TASK run on interstitial O near the interface of Al2O3 on cation-terminated In0.5Ga0.5As(001), 0.7 Å into the In0.5Ga0.5As from interface 2, the lower cation-terminated (001) face of In0.5Ga0.5As against Al2O3, bonded to 1 Al + 1 Ga + 1 In at charge 0, bonded to 1 Al + 1 Ga at charge -2 (remark: one site in one model; one charge is only metastable; the defect moves or rebonds away from this site; not converged with the cell's size; the same calculation in HSE06 missed its lab check) finished: defect transition level (-1/-2) above E_V of In0.5Ga0.5As = -0.06 eV